{"formula": "the second transition state in the aqueous cleavage of the Si-Si bond of SiH3-SiH3 (a cluster model of silicon) by HF2⁻", "case": "no further explicit waters, etchant at 1 mol/L, associative path; at this point: Si-Si breaks and H transfer", "xc": "B3LYP-D4/C-PCM", "Si–Si distance to the leaving group [Å]": 2.604, "imaginary frequency (absolute value) [cm⁻¹]": 235}
{"formula": "NH2/NH-terminated β-Si3N4(0001) (6.0 NH2 nm⁻², 6.0 NH nm⁻²)", "case": "band of the Si-N stretch of NH2 bonded to Ru and Si (one mode per cell) at the reacting site after the step Ru(chd)(CO)3 → Ru(chd)(CO)2* + CO (chd = 1,3-cyclohexadiene), 1.5 nm² per periodic cell", "xc": "rev-vdW-DF2", "remark": "not checked against measurements; the product may have lower forms", "out-of-plane IR intensity per cell [km/mol]": 42}
{"formula": "a-InGaZnO4 cooled at a rate of 3 × 10¹² K/s", "case": "O atom (bonded to 1 In and 3 Zn; 3.94 Å from the defect) at interstitial H (charge -1; as H on metal; nearest metals Ga at 1.8 Å, In at 1.9 Å, Ga at 2.6 Å, In at 2.8 Å and Zn at 3.5 Å)", "xc": "LAK on r²SCAN geometries", "remark": "such values missed their lab check; a learned potential made the glass; usually not the lowest form at this charge; includes a lasting rearrangement of the glass; the sign means little, as η is near 1", "¹⁷O QCC (C_Q) [MHz]": 2.36}
{"formula": "clean Pt(111) single-crystal surface", "case": "ordered monolayer of the phosphonic acid C11H26NO3P (R-PO(OH)2 → RPO3H* + ½ H2, R = 11-aminoundecyl), surface density 3.75 molecules per nm², 1 in each cell", "xc": "rev-vdW-DF2", "remark": "this kind of calculation missed its lab check; such tilts were far too large", "chain tilt angle from the surface normal [°]": 50}
{"formula": "amorphous InZnO_x (In/Zn = 1/2)", "case": "Zn atom (neighbours O at 2.00, 2.02 and 2.06 Å; H at 1.61 Å; nearest metal Zn at 3.07 Å; 1.61 Å from the defect) at an O vacancy with one H 2.4 Å away (charge -1; as H on metal; the missing O was bonded to 2 In and 2 Zn; the metals nearest to the vacant site are In at 1.8 Å, Zn at 2.2 Å, In at 2.4 Å, Zn at 2.4 Å and Zn at 3.5 Å)", "xc": "DFT-r2SCAN", "remark": "not checked against measurements; a learned potential made the glass; it may ionize in a larger cell; metals trap two of the electrons, and in HSE06 such forms are almost never as stable as charge +1; without the cell's charged background, about 0.2 eV higher per unit of positive charge; with the core hole its sign may differ", "Zn 1s binding energy shift in the initial-state approximation, relative to the Zn mean in the pristine film [eV]": 0.54, "initial-state contribution to the Zn 1s binding energy shift, referenced to the same atom with no defect present [eV]": 0.14}
{"formula": "iron on the indium site near the interface of a-HfO2 on a-In3GaZn2O8", "case": "site in the amorphous In3GaZn2O8 film, 0.7 Å off interface 2, CN = 6 (O)", "xc": "TASK", "remark": "one site in one model; one charge is only metastable; the glass itself may hold the carrier; includes a wider rearrangement of the stack; not converged with the cell's size", "E_t − E_v (+2/+1), a-In3GaZn2O8 [eV]": -0.53}
{"formula": "SiH3N(CH3)2 adsorbed on Si-terminated tetragonal WSi2(112) precovered with 14.5 Si per nm²", "case": "1.24 nm² cell", "xc": "optB88-vdW//rev-vdW-DF2", "remark": "the same calculation in rev-vdW-DF2 missed its lab check on clean surfaces; the search may have missed a lower arrangement of the layer", "adsorption energy (negative values indicate binding) [eV]": -1.22, "adsorption energy penalty vs. the clean surface (positive = weaker binding) [eV]": 0.12}
{"formula": "the transition state of the gas-phase insertion Si(CH3)4 + SiHCl → CH3SiHClSi(CH3)2CH3", "case": "singlet path", "xc": "ωB97X-D3(BJ)", "distance between the Si and C atoms of the bond being broken [Å]": 2.19, "order of the breaking silicon-carbon bond from Mayer analysis": 0.53, "incipient Si–Si bond length [Å]": 2.42, "MBO of the forming Si–Si bond": 0.69, "length of the forming Si–C bond [Å]": 2.17, "Mayer bond order of the forming Si-C bond": 0.64}